Simulation summary

At the r²SCAN+rVV10 on rescaled rev-vdW-DF2 geometries level, Ge_Mo defect 1.2 Å beneath the Si-terminated hexagonal MoSi$_2$(10$\bar{1}$1) surface (Ge does not stay on-site when relaxed) (remark: the same calculation in rev-vdW-DF2 missed its lab check on pure metals) shows an E$_{sub}$ (Ge replacing Mo, solid Ge and Mo as references) of 2.41 eV and an E$_{segr}$ from a like site at 4.6 Å depth to this site (negative if exothermic) of -2.64 eV.
At the rev-vdW-DF2 level, a substitutional Ti impurity at a lattice site 2.1 Å beneath the (111) surface of Cu (remark: this method missed its lab check on pure metals) shows an E$_{sub}$ (Ti replacing Cu, solid Ti and Cu as references) of 0.18 eV and an E$_{segr}$ from a like site at 4.1 Å depth to this site (negative if exothermic) of 0.03 eV.